With r2SCAN+D3(BJ), we obtain for a sheet of NbMoSe4 in Cm (1 layer) a WF of 5.65 eV.
With BLYP, we obtain for the (110) face of MoGeSi in I4mm (6.9 Å film) a WF of 3.83 eV.
With DFT-PBEsol, we obtain for the (110) surface of YPbPS in P4/mmm (8.6 Å film) a WF of 3.26 eV.
Calculations on the (110) surface of HfCu in Pm-3m (4.5 Å film) with DFT-PBE yield a WF of 3.91 eV.